Formula; Case; Method; Remark; ΔZPE of sublimation [kJ/mol]
solid Fe(C8H10O4)(CO)3 (C8H10O4 has SMILES C=C(C(=C)C(=O)OC)C(=O)OC); molecular crystal, SG P21/c, 4 f.u./primitive cell; rev-vdW-DF2; this method missed its lab check on differences between like compounds; -5.1
solid Cr(C9H10S)(CO)3 (C9H10S has SMILES CC1SCc2ccccc21); crystal type: molecular, space group: P21, formula units per primitive cell: 2; rev-vdW-DF2; this method missed its lab check on differences between like compounds; -3.8
sublimation La2(OtBu)2(C5H5)4(s) → La2(OtBu)2(C5H5)4(g); molecular crystal, space group P21/c, Z = 2 in the primitive cell, hypothetical structure based on the Er analogue; rev-vdW-DF2; this method missed its lab check on differences between like compounds; -3.4